silicon (100) (clean p(2×2) buckled-dimer starting surface, added fluorine coverage 13.5 nm⁻²), one impact of a neutral 5 eV H atom, polar angle 0°, aim 0.1 Å from highest Si, trajectory clearing an F at 0.8 Å above the top by 1.30 Å and an F at 0.6 Å above the top by 1.50 Å, T_slab = 0 K by r2SCAN molecular dynamics (remark: not checked against measurements; one trajectory, not a mean) -> kinetic energy Ek of H after scattering from the surface 4.46 eV, E_out/Ein for reflected H 89.2 %, H reflection angle (from the surface normal) 47 °, H scattering angle on reflection (0 = undeflected) 133 °